Computed values

1. La2Cu9Zn8 in R-3m: r²SCAN theoretical density 8.01 g/cc, ΔE vs. competing phases 25 meV per atom, cohesive energy of the solid 3.08 eV/atom, electronic DOS g(E_F) 0.47 per eV per atom
2. KBe13 in Fm-3c, cubic: r2SCAN+rVV10 theoretical density 1.83 g/cc, ΔE vs. competing phases 116 meV per atom, cohesive energy of the solid 3.56 eV/atom, electronic DOS g(E_F) 0.13 per eV per atom
3. TlAgF3 in I4/mcm: r²SCAN theoretical density 7.44 g/cc, ΔE vs. competing phases 81 meV per atom, cohesive energy of the solid 3.12 eV/atom, electronic DOS g(E_F) 0.23 per eV per atom
4. LuZrHgGa2 in P42/mnm, tetragonal: GGA-PBE theoretical density 9.86 g/cc, ΔE vs. competing phases 67 meV per atom, cohesive energy of the solid 3.62 eV/atom, electronic DOS g(E_F) 0.53 per eV per atom
5. Ge in P6/mmm: GGA-PBE theoretical density 6.23 g/cc, ΔE vs. competing phases 245 meV per atom, cohesive energy of the solid 3.49 eV/atom, electronic DOS g(E_F) 0.44 per eV per atom; vs measured: Ge (Fd-3m): density = 5.323 g/cm³ (at STP), cohesive energy = 376.6 kJ/mol (atomisation enthalpy)
6. WOs2Si2 in P-3m1, trigonal: r²SCAN theoretical density 13.34 g/cc, ΔE vs. competing phases 386 meV per atom, cohesive energy of the solid 6.63 eV/atom, electronic DOS g(E_F) 0.16 per eV per atom
7. Cs2P3 in Fmmm, orthorhombic: r2SCAN+rVV10 theoretical density 3.40 g/cc, ΔE vs. competing phases -59 meV per atom, cohesive energy of the solid 3.06 eV/atom
8. HoInS3 in R32, rhombohedral: r2SCAN+rVV10 theoretical density 5.33 g/cc
9. Li2Ge2O5 in Ccc2, orthorhombic: r²SCAN theoretical density 3.52 g/cc, ΔE vs. competing phases 26 meV per atom, cohesive energy of the solid 4.79 eV/atom
10. Na5LiO3 in P-1, triclinic: GGA-PBE theoretical density 2.24 g/cc, ΔE vs. competing phases 38 meV per atom, cohesive energy of the solid 3.09 eV/atom
11. Na3CeF7 in Cm, monoclinic: r²SCAN theoretical density 3.46 g/cc, ΔE vs. competing phases 25 meV per atom, cohesive energy of the solid 4.67 eV/atom
12. Tl2MgSnSe4 in I-42m: r2SCAN+rVV10 theoretical density 6.54 g/cc, ΔE vs. competing phases -6 meV per atom, cohesive energy of the solid 3.33 eV/atom
13. LuAlCl6 in Pnn2, orthorhombic: r2SCAN+rVV10 theoretical density 3.68 g/cc, ΔE vs. competing phases 48 meV per atom, cohesive energy of the solid 4.22 eV/atom
14. NaAg(NO2)2 in Cm, monoclinic: r²SCAN theoretical density 3.47 g/cc, cohesive energy of the solid 3.65 eV/atom; vs measured: NaAg(NO2)2 (II, Fdd2): density = 3.26 g/cm³ (298 K)
15. TlTaO2I2 in P4/mmm: r2SCAN+rVV10 theoretical density 7.38 g/cc, ΔE vs. competing phases 145 meV per atom, cohesive energy of the solid 4.90 eV/atom
16. MnNiP in P4/nmm: r²SCAN theoretical density 6.55 g/cc, ΔE vs. competing phases 14 meV per atom, cohesive energy of the solid 4.38 eV/atom, electronic DOS g(E_F) 0.45 per eV per atom